Simulation summary

| formula | symmetry | case | functional | remark | result |
|---|---|---|---|---|---|
| Mg7Ga | P-6m2 | on the lattice of Mg7Sn | r2SCAN | - | mean distance to the nearest neighbour 3.127 Å; mean distance from the Ga site to its 12 nearest neighbours 3.162 Å |
| Co3CuAl4 intermetallic | Pmmm | using the Rh3CuAl4 cell parameters | r2SCAN | - | mean distance to the nearest neighbour 2.523 Å; mean distance from the Co site to its 8 nearest neighbours 2.563 Å |
| Y4CoNi3Sn2 | Cm | -1.5% biaxial strain in the (010) plane, other dimensions held | r2SCAN | - | mean distance to the nearest neighbour 2.597 Å; shortest distance from Sn to its first shell of neighbours 2.700 Å; longest distance from Sn to its first shell of neighbours 2.723 Å |
| Y6Ag4AlGa | C2/m | +2.4% biaxial strain in the (010) plane, other dimensions held | r2SCAN | - | mean distance to the nearest neighbour 3.134 Å; shortest distance from Y to its first shell of neighbours 3.108 Å; longest distance from Y to its first shell of neighbours 3.782 Å |
| CuCN2 | R-3m | uniaxial strain ∥ [0001]: -4.5%, transverse dimensions constant | r2SCAN | - | mean distance to the nearest neighbour 1.439 Å; shortest distance from N to its first shell of neighbours 1.225 Å; longest distance from N to its first shell of neighbours 1.225 Å |
| CaNi2O3 (calcium nickel oxide) | Pmmn | using the CaCu2O3 cell parameters | r2SCAN | - | mean distance to the nearest neighbour 1.911 Å; mean distance from the Ni site to its 4 nearest neighbours 1.937 Å |
| ordered Y2S0.5Se2.5 | C2/m | using the Sc4SSe5 cell parameters | r2SCAN | - | mean distance to the nearest neighbour 2.682 Å; mean distance from the Y site to its 6 nearest neighbours 2.735 Å |
| MgZn5S6 | C222 | on the lattice of MgCd5S6 | PBEsol | - | mean distance to the nearest neighbour 2.500 Å; mean distance from the Zn site to its 4 nearest neighbours 2.495 Å |
| PdNiF6 | R-3 | spins up-up-down-down | PBEsol | - | mean distance to the nearest neighbour 1.933 Å |
| ScGaO3 (scandium gallium oxide) | P6_3/mmc | using the ScInO3 cell parameters | PBEsol | - | mean distance to the nearest neighbour 2.108 Å; mean distance from the Ga site to its 6 nearest neighbours 2.194 Å |
| ordered GaSe0.75S0.25 | Cm | [010]–[100] shear strain: +1.5% | r2SCAN+D3(BJ) | - | mean distance to the nearest neighbour 2.405 Å; shortest distance from S to its first shell of neighbours 2.344 Å; longest distance from S to its first shell of neighbours 2.361 Å |
| SrWO4 (strontium tungsten oxide) | I4_1/amd | using the BaWO4 cell parameters | HSE06 | - | mean distance to the nearest neighbour 1.941 Å; mean distance from the Sr site to its 8 nearest neighbours 2.784 Å |
| TaNO | C2/m | +1.6% biaxial strain in the (100) plane, other dimensions held | HSE06 | - | mean distance to the nearest neighbour 1.955 Å; shortest distance from O to its first shell of neighbours 1.924 Å; longest distance from O to its first shell of neighbours 1.998 Å |
| L12 Ni3Si | - | [110]–[001] shear strain: +3.6% | r2SCAN | - | mean distance to the nearest neighbour 2.419 Å; shortest distance from Si to its first shell of neighbours 2.419 Å; longest distance from Si to its first shell of neighbours 2.481 Å |
| CoTaMo4 intermetallic | Cmmm | using the TiTaMo4 cell parameters | r2SCAN | - | mean distance to the nearest neighbour 2.731 Å; mean distance from the Co site to its 8 nearest neighbours 2.773 Å |
| La3In3Se2S4 | P1 | on the lattice of Y3In3Se2S4 | PBEsol | - | mean distance to the nearest neighbour 2.828 Å; mean distance from the La site to its 6 nearest neighbours 2.858 Å |
| anatase TiO2 | I41/amd | +2% biaxial strain in the (001) plane, other dimensions held | PBEsol | - | mean distance to the nearest neighbour 1.967 Å; shortest distance from Ti to its first shell of neighbours 1.967 Å; longest distance from Ti to its first shell of neighbours 1.984 Å |
| PtCuO2 (platinum copper oxide) | P2/m | using the PtAgO2 cell parameters | PBEsol | - | mean distance to the nearest neighbour 2.025 Å; mean distance from the Cu site to its 2 nearest neighbours 2.025 Å |
| Sc3BiSe2 (scandium bismuth selenide) | Immm | using the Sc3BiTe2 cell parameters | r2SCAN | - | mean distance to the nearest neighbour 2.893 Å; mean distance from the Se site to its 6 nearest neighbours 2.931 Å |
| BiNi9Sb2O3 | P-3m1 | [0001]–[1-100] shear strain: +1.2% | r2SCAN | - | mean distance to the nearest neighbour 2.139 Å; shortest distance from Sb to its first shell of neighbours 2.749 Å; longest distance from Sb to its first shell of neighbours 2.821 Å |
| Pt5Au3 intermetallic | R-3m | using the Pt5Pd3 cell parameters | PBEsol | - | mean distance to the nearest neighbour 2.752 Å; mean distance from the Au site to its 12 nearest neighbours 2.755 Å |
| SnCd6S3Se4 | Cm | under biaxial strain of +2% in the (001) plane, other dimensions fixed | r2SCAN | - | mean distance to the nearest neighbour 2.787 Å; shortest distance from Se to its first shell of neighbours 2.773 Å; longest distance from Se to its first shell of neighbours 3.042 Å |
| Sb4AlP5 | I-4m2 | using the In4AlP5 cell parameters | r2SCAN | - | mean distance to the nearest neighbour 2.487 Å; mean distance from the Sb site to its 4 nearest neighbours 2.583 Å |
| NbAu3S3Se | R3m | using the Ag3NbS3Se cell parameters | PBEsol | - | mean distance to the nearest neighbour 2.417 Å; mean distance from the Au site to its 4 nearest neighbours 2.526 Å |
| HfLaPO6 | P312 | using the LaHfSbO6 cell parameters | r2SCAN | - | mean distance to the nearest neighbour 1.910 Å; mean distance from the P site to its 6 nearest neighbours 1.780 Å |
| ScSe2 (scandium selenide) | Pmmn | - | r2SCAN | doubtful: the cell's symmetry or starting geometry may have kept it from a lower structure | mean distance to the nearest neighbour 2.791 Å; lattice constant a 3.937 Å; lattice constant b 3.940 Å |
| LaMnP2 (lanthanum manganese phosphide) | R-3m | using the LaTiP2 cell parameters | r2SCAN | - | mean distance to the nearest neighbour 2.660 Å; mean distance from the Mn site to its 6 nearest neighbours 2.562 Å |
| TiGeO4 | I-4 | using the SiGeO4 cell parameters | HSE06 | doubtful: two programs disagree under PBEsol | mean distance to the nearest neighbour 1.741 Å |
| Zr2TiGe2 (zirconium titanium germanide) | P4/mbm | using the Zr2TiSi2 cell parameters | r2SCAN | - | mean distance to the nearest neighbour 2.630 Å; mean distance from the Ge site to its 9 nearest neighbours 2.727 Å |
| CuGaO2 (copper gallium oxide) | Pna2_1 | under biaxial strain of -2.4% in the (010) plane, other dimensions fixed | HSE06 | - | mean distance to the nearest neighbour 1.874 Å; shortest distance from Cu to its first shell of neighbours 2.013 Å; longest distance from Cu to its first shell of neighbours 2.238 Å |
| Ga4NAs2Sb | R3m | using the In4NAs2Sb cell parameters | r2SCAN | - | mean distance to the nearest neighbour 2.433 Å; mean distance from the Ga site to its first shell of neighbours 2.588 Å |
| Ba3Sc4O9 (barium scandium oxide) | R3 | using the Sr3Sc4O9 cell parameters | PBEsol | - | mean distance to the nearest neighbour 2.155 Å; mean distance from the Ba site to its first shell of neighbours 2.753 Å |